DFT results

Compound & Space group & System & Method & Remark & Relaxation energy in charge state +1, from the equilibrium geometry of charge state 0 [eV] & Mean number of phonons emitted (Huang–Rhys factor) on relaxing in charge state +1 from the charge 0 geometry & Effective mode energy in charge state +1, one-dimensional +1/0 configuration coordinate [meV] & Relaxation energy in charge state 0, from the equilibrium geometry of charge state +1 [eV] & Mean number of phonons emitted (Huang–Rhys factor) on relaxing in charge state 0 from the charge +1 geometry & Effective mode energy in charge state 0, one-dimensional +1/0 configuration coordinate [meV] \\
\hline
diamond cubic silicon & Fd$\bar{3}$m & tin-gallium pair ($\mathrm{Sn_{Si}}$–$\mathrm{Ga_{Si}}$), spin magnetic moments of 0 and 1 μB in charge states +1 and 0, respectively & HISS & one charge would lose its carrier to a band; such values missed their lab check & 0.09 & 5.4 & 17 & 0.15 & 6.6 & 22 \\